DFT results

- Ba₃Zn₇O₁₀ (Pmmm): r²SCAN G 47 GPa, Young's modulus 126 GPa
- copper vanadium selenide (P-43m): r²SCAN G 24 GPa, Young's modulus 59 GPa